Simulation summary

- ordered CoGa$_{0.8}$Al$_{0.2}$ in P4/mmm, no. 123: HSE06 (remark: doubtful: it includes the strain energy of another functional's geometry) heat of formation -0.1 eV atom⁻¹
- Nb4B2SnS in Amm2: PBEsol (remark: doubtful: the average over energy may be far from the value at the Fermi level itself, and can even change the other way) electronic DOS in a window of about ±0.4 eV centered on the Fermi energy 0.410 states/eV per atom
- Zr2NbIn in P4/mmm, (110) surface, 5.0 Å film: r²SCAN surface formation energy 1.6 J/m^2
- In2Si2O7 in C2/m: r²SCAN+rVV10 computed largest eigenvalue gap in the neighborhood of the Fermi level 3.587 eV, computed highest occupied to lowest unoccupied eigenvalue gap 3.587 eV